First-principles data

compound, space group, case, functional, remark, result
Zr2PdCu3In2, P-4m2, "Ag(In) center, site fraction 1/8", PBEsol, -, ΔE_sub 0.69 eV
Mn2CoZn, F-43m, "(110) facet, 6.0-Å-thick slab", PBEsol, "doubtful: the cells may be in different spin or electronic states, so their differences needn't come from the stated change", magnetic moment per atom 1.00 μB/atom
CdSb2O6, P-31m, "Mo(Sb) center, site fraction 1/6", revTPSS, -, M_tot per cell 0.926 μ_B; largest atomic spin magnetic moment 0.688 μ_B
Ti3WIr2, -, "film, in (110) orientation,, ~9 Å thick ({110} of the parent cubic lattice), outermost Ir replaced by Co", r2SCAN, -, N(E) within ~0.2 eV of EF 0.918 states/eV per atom